First-principles data

r2SCAN ΔSCF on r2SCAN+rVV10 geometries run on AlN(10-10) surface with every topmost Al capped by one NH2 and every topmost N by one H, N atom (in H7N3Ta; bonded to 2 H and Ta; one of 2 alike) of the adsorbed product of the step N-H* + N-Ta(NH2)4* → (N)2Ta(NH2)3* + NH3 (earlier: TaCl5 binds at N-H and loses Cl as HCl, then NH3 replaces the grafted group's Cl with NH2, releasing HCl (four times)), adsorption density 1.08 nm⁻² (remark: its lab check passed, but had no case like this; one NH2 had gained or lost an atom beforehand, which the equation doesn't show; the product may have lower forms) finished: core-level N 1s binding energy (from the vacuum level of the adsorbate-free surface, calibrated to one measured line) = 402.37 eV, core-level N 1s binding-energy shift (relative to the substrate's own line) = 1.50 eV, initial-state part of the N 1s shift (relative to the substrate's own line) = 0.52 eV, final-state (screening) part of the N 1s shift (relative to the substrate's own line) = 0.98 eV
ωB97X-D3(BJ) run on insertion reaction Nb(CH3)3Cl2 + SiCl2 → Nb(SiCl3)(CH3)3Cl in the gas phase finished: Hirshfeld charge on the Nb in the product = 0.69 e, Hirshfeld charge on the Si in the product = 0.19 e
HSE run on V_O near the Al2SiO5/GaN(0001) interface, 3.3 Å deep in amorphous Al2SiO5, from the N-face GaN(000-1) interface (no. 2), at a site with bonds to 1 Al and 1 Si (remark: one site in one model; a metastable level; a nearby site is lower; a lower state of another sort isn't counted; this method missed its lab check; includes rebonding) finished: vertical level above valence band of GaN (charge +1 to 0) = 3.92 eV, relaxation energy after the vertical transition (charge +1 to 0) = 2.03 eV, vertical level above valence band of GaN (charge 0 to +1) = -0.22 eV, relaxation energy after the vertical transition (charge 0 to +1) = 2.10 eV, mass-weighted displacement ΔQ between the charge states (+1/0) = 7.9 amu^½ Å
rev-vdW-DF2 run on clean (110) surface of molybdenum, band of the antisymmetric deformation of CH3 bonded to Mo and Si (mixed with the umbrella of CH3 bonded to Mo and Si; the lower in wavenumber of 2 such; one mode per cell) at the reacting site after the step SiMe3(NMe2) → SiMe3* + NMe2*, supercell cross-section 1.1 nm² (remark: such values missed their lab check in r2SCAN+rVV10; the product may have lower forms) finished: harmonic wavenumber = 1276 cm-1
r2SCAN+rVV10 on r2SCAN geometries run on β-Si3N4(0001) with 6.0 F and 6.0 NH per nm², one impact of a neutral 50 eV Ar atom, incident along the normal, aimed at a point 0.1 Å from the highest Si atom, on a line that passes 0.93 Å from F 1.1 Å above the top and 0.10 Å from Si 0.1 Å below the top, slab at 0 K (remark: not checked against measurements; one trajectory, not a mean) finished: lasting energy change (of the relaxed slab and whatever left it, at rest, over the untouched slab and the free projectile) = 4.18 eV
HSE06 on r2SCAN geometries run on amorphous In-Ga oxide (In:Ga = 1:5), O atom (bonded to 1 In and 2 Ga; 3.88 Å from the defect) at interstitial H (charge +1; as a hydroxyl; nearest metals Ga at 2.4 Å, Ga at 2.5 Å, In at 2.5 Å, Ga at 2.7 Å and Ga at 3.3 Å) (remark: such values missed their lab check; a learned potential made the glass) finished: quadrupole coupling C_Q of ¹⁷O = 4.48 MHz
LC-ωPBE-D3(BJ)/SMD//B3LYP-D4 with no outer waters and a literature proton hydration energy run on [WO2(C2H4NO2)(C2H5NO2)(OH)] = [WO3(C2H4NO2)(C2H5NO2)]⁻ + H⁺ in aqueous solution, ligand, in any protonation state: glycinate (remark: the same calculation in ωB97M-V/SMD missed its lab check; the method's mean absolute error on like measurements is 4.1 log units) finished: pKa at 25 °C = 7.2
r²SCAN run on As vacancy near the interface of In0.5Al0.5As strained in-plane to the In0.5Ga0.5As(001) lattice, z = 2.2 Å into In0.5Al0.5As, with z = 0 at interface 1, site surrounded by 2 Al and 2 In nearest neighbours (remark: one site in one model; the defect moves or rebonds away from this site; includes a wider rearrangement of the stack; not converged with the cell's size; the same calculation in HSE06 missed its lab check) finished: effective correlation energy U (charge -2) = -0.14 eV